{"formula": "rhombohedral ordered Hf₀.₂₅Zr₀.₂₅Ti₀.₅N (112̄0)", "sg": "R3̄m, no. 166", "case": "slab thickness = 7.8 Å", "xc": "HSE06", "calculated band-gap energy [eV]": 0.0}
{"formula": "tetragonal ordered In₀.₅Ga₀.₅Te (101)", "sg": "I4/mcm, no. 140", "case": "slab thickness = 10.4 Å", "xc": "HSE06", "conduction band minimum below the vacuum level [eV]": 4.1}
{"formula": "CaLaNi4Ge2", "sg": "P-6m2", "case": "(11-20) surface, 8.1 Å film", "xc": "PBEsol", "work function [eV]": 3.8}
{"formula": "γ2-Mn5Al8", "sg": "R3m", "case": "Ru substituting for Al (next to 8 Al and 3 Mn), 1 in 16", "xc": "HSE06", "electronic density of states near the Fermi level (within about 0.4 eV) [states/eV per atom]": 0.376, "spin polarisation near the Fermi level [%]": -28.33, "total magnetic moment per cell [Bohr magnetons]": 36.28, "maximum local spin moment [Bohr magnetons]": 4.137}
{"formula": "hexagonal zinc telluride (ZnTe)", "sg": "P6₄22, no. 181", "case": "gallium dopant on a zinc site (Ga_Zn), site fraction 1/12", "xc": "WC", "remark": "doubtful", "total magnetic moment per cell [Bohr magnetons]": 0.000, "maximum local spin moment [Bohr magnetons]": 0.000}
{"formula": "monoclinic ScSeS", "sg": "P2₁, no. 4", "xc": "r2SCAN", "minimum distance between any two atoms [Å]": 2.510}
{"formula": "tetragonal HgCdSiSe₄", "sg": "I4̄, no. 82", "xc": "HSE06", "calculated band-gap energy [eV]": 2.0}
{"formula": "hexagonal Pd₂Ge", "sg": "P6̄2m, no. 189", "xc": "r2SCAN", "electronic density of states near the Fermi level (within about 0.4 eV) [states/eV per atom]": 0.229, "G_VRH [GPa]": 40.07, "Young's modulus (Voigt–Reuss–Hill average) [GPa]": 111.3, "stiffness matrix element C11 [GPa]": 225.3, "stiffness matrix element C12 [GPa]": 144.8, "stiffness matrix element C13 [GPa]": 158.7}